## Mg2HgZnSe3S (Cm)
HSEsol results
mixing enthalpy with respect to I-42m Mg2HgZnSe4 and I-42m Mg2HgZnS4: 3.212 meV/atom